Computed values

Calculations on Y₃HfNi₈ (space group R3m, rhombohedral) with BEEF-vdW yield an electronic density of states near the Fermi level (within about 0.4 eV) of 0.688 states/eV per atom.
Calculations on YZr₄O₉ (space group P1, triclinic) with SCAN+rVV10 (remark: doubtful: the average over energy may be far from the value at the Fermi level itself, and can even change the other way) yield an electronic density of states near the Fermi level (within about 0.4 eV) of 0.293 states/eV per atom.
Calculations on Ni substituting for Fe in L12 FePd3 (space group Pm-3m) (12.5% Ni) with MS-PBEl yield an electronic density of states near the Fermi level (within about 0.4 eV) of 0.838 states/eV per atom, a DOS spin polarization near EF of -40.45 %, a net spin magnetic moment per cell of 32.49 μ_B and a maximum local spin moment of 3.436 μ_B.
With DFT (LDA), we obtain for TaMn4Zn (space group F-43m) an electronic density of states near the Fermi level (within about 0.4 eV) of 1.287 states/eV per atom.
With DFT-HSE06, we obtain for V_Au (q = 0) in AuCu₂SiS₄ (space group I4̄2m, tetragonal) (32-atom cell) (remark: doubtful: the average over energy may be far from the value at the Fermi level itself, and can even change the other way) an electronic density of states near the Fermi level (within about 0.4 eV) of 0.460 states/eV per atom.
With PBEsol+SOC, we obtain for U₃Fe₂Si₇ (space group P2/m, monoclinic) an electronic density of states near the Fermi level (within about 0.4 eV) of 1.408 states/eV per atom, a maximum local spin moment of 1.185 μ_B and a maximum on-site orbital magnetic moment (absolute value) of 1.766 μ_B.
With DFT-r2SCAN, we obtain for V_Au (q = 0) (10-fold site) in Mn₂Au₃ (space group Fmmm, orthorhombic) (30-atom cell) an electronic density of states near the Fermi level (within about 0.4 eV) of 0.396 states/eV per atom, a net spin magnetic moment per cell of 0.000 μ_B and a maximum local spin moment of 4.154 μ_B.
Calculations on Cu substituting for Ag in YAgAl (space group P3m1) (1 in 18) with AM05 yield an electronic density of states near the Fermi level (within about 0.4 eV) of 0.637 states/eV per atom.
Calculations on a neutral C interstitial in AuCu2 (space group P63/mmc) (36-atom cell) with DFT-r2SCAN yield an electronic density of states near the Fermi level (within about 0.4 eV) of 0.304 states/eV per atom.
Calculations on Zr substituting for Hf in HfRu2FeC (space group P2/m) (1 in 6) with DFT-HSE06 yield an electronic density of states near the Fermi level (within about 0.4 eV) of 0.238 states/eV per atom.
With r2SCAN+SOC, we obtain for ordered TaAs₀.₄P₀.₆ (space group P6̄m2, hexagonal) an electronic density of states near the Fermi level (within about 0.4 eV) of 0.153 states/eV per atom.
Calculations on Na_Nb (5-fold site) in Ba₂Nb₅O₉ (space group P4/mmm, tetragonal) (1 in 10) with r2SCAN+SOC yield an electronic density of states near the Fermi level (within about 0.4 eV) of 0.139 states/eV per atom.
Calculations on ordered CaIn₀.₅Ga₁.₅Al₂ (space group P4̄m2, tetragonal) with DFT-HSE06 yield an electronic density of states near the Fermi level (within about 0.4 eV) of 0.228 states/eV per atom.
With DFT-r2SCAN, we obtain for TiCr2O6 (space group P-31m) an electronic density of states near the Fermi level (within about 0.4 eV) of 0.397 states/eV per atom, a DOS spin polarization near EF of 100 % and a maximum local spin moment of 2.177 μ_B.
Calculations on Zn_Mg (q = 0) (next to 7 Mg, 1 Y and 6 Zn) in Mg₇YZn₅ (space group Cm, monoclinic) (26-atom cell) with DFT-r2SCAN yield an electronic density of states near the Fermi level (within about 0.4 eV) of 0.302 states/eV per atom.
With AM05, we obtain for Sn_Pt in orthorhombic PtSi (1 in 16) an electronic density of states near the Fermi level (within about 0.4 eV) of 0.304 states/eV per atom.